| Crystal | Case | Functional | Remark | Result |
|---|---|---|---|---|
| adsorbate-free GaAs(110) at an in-plane lattice strain of −3.0% | neutral Si atom on Ga's site, 1.27 nm² surface cell | HSE06-D3(BJ)//r²SCAN+rVV10 | r2SCAN+rVV10 missed its lab check | energy change on moving the atom from the sixth layer to the top layer -0.90 eV; ΔE_seg from layer 6 to layer 3, negative when the atom prefers layer 3 -0.39 eV |
| clean InP(110) | neutral C atom on P's site, 1.47 nm² cell | HSE06-D3(BJ)//r²SCAN+rVV10 | r2SCAN+rVV10 missed its lab check; its electronic state is in doubt | energy change on moving the atom from the sixth layer to the top layer -0.49 eV; total-energy difference E_2nd layer − E_6th layer -0.15 eV; ΔE_seg from layer 6 to layer 3, negative when the atom prefers layer 3 0.07 eV; segregation energy from the sixth to the fourth atomic layer, negative if favourable -0.05 eV |
| clean GaP (110) facet | neutral Cd atom on Ga's site, 1.25 nm² surface cell | HSE06-D3(BJ)//r²SCAN+rVV10 | r2SCAN+rVV10 missed its lab check; its electronic state is in doubt | energy change on moving the atom from the sixth layer to the top layer -0.79 eV; total-energy difference E_2nd layer − E_6th layer -0.24 eV; ΔE_seg from layer 6 to layer 3, negative when the atom prefers layer 3 -0.11 eV; segregation energy from the sixth to the fourth atomic layer, negative if favourable -0.03 eV |
| adsorbate-free GaAs(110) at an in-plane lattice strain of −3.0% | neutral P atom on As's site, 1.27 nm² surface cell | ωB97M-V//r²SCAN+rVV10 | r2SCAN+rVV10 missed its lab check | energy change on moving the atom from the sixth layer to the top layer 0.23 eV; total-energy difference E_2nd layer − E_6th layer 0.01 eV; ΔE_seg from layer 6 to layer 3, negative when the atom prefers layer 3 0.04 eV; segregation energy from the sixth to the fourth atomic layer, negative if favourable 0.00 eV |